Calculated properties

| compound | space group | system | theory | energy relative to the unstrained cell [meV/atom] | uniaxial stress, positive in tension [GPa] |
|---|---|---|---|---|---|
| ordered Cs0.75Rb0.25Cl | Cmmm, #65 | uniaxially strained by +1% along [010] | PET-OMat-S (machine-learned potential) | 0.350 | 0.315 |